DFT results

We ran r²SCAN on intermetallic RhPt2 (No. 141) and found that its DOS within ~0.4 eV of EF is 1.558 states/eV per atom.
We ran r²SCAN on magnesium copper tin telluride (MgCu2SnTe4) (No. 111) (remark: doubtful: the average over energy may be far from the value at the Fermi level itself, and can even change the other way) and found that its DOS within ~0.4 eV of EF is 0.206 states/eV per atom.
We ran HSE on a nickel dopant on a cobalt site (6-fold site) in hafnium cobalt germanide (Hf4Co7Ge6) (No. 229) (14.3% Ni substitution) and found that its DOS within ~0.4 eV of EF is 0.406 states/eV per atom.
We ran r2SCAN+SOC on Ag substituting for Cu in CuAl7 (Fm-3m) (25% Ag) (remark: doubtful: the k-mesh, or the interpolation on it, may be too coarse) and found that its DOS within ~0.4 eV of EF is 0.328 states/eV per atom.